DFT results

With DFT-PBEsol, we obtain for Be₁₂Pt in I4/mmm (uniaxial [001] strain of +1.5%) a calculated band gap of 0.00 eV.